First-principles data

| crystal | system | functional | remark | quadrupole coupling C_Q of ¹¹⁵In [MHz] |
|---|---|---|---|---|
| amorphous In2O3 (a-In2O3) | In atom (bonded to 6 O; 2.84 Å from the defect) at two interstitial H from a split H2 (charge 0; as one H on metal and a hydroxyl; the metals nearest to either H are In at 1.7 Å, In at 2.7 Å, In at 2.8 Å, In at 2.9 Å and In at 3.2 Å) | HSE06 on r²SCAN geometries | such values missed their lab check, which had only other elements; a learned potential made the glass; includes a lasting rearrangement of the glass | -298 |
| amorphous oxide of In and Ga in the atomic ratio 2:1 | In atom (bonded to 5 O; 3.37 Å from the defect) at interstitial H (charge -1; as H on metal; nearest metals Ga at 1.7 Å, In at 1.9 Å, Ga at 3.0 Å, In at 3.2 Å and In at 3.4 Å) | LAK on r²SCAN geometries | such values missed their lab check, which had only other elements; a learned potential made the glass; the structure isn't a minimum in HSE06; usually not the lowest form at this charge | 117 |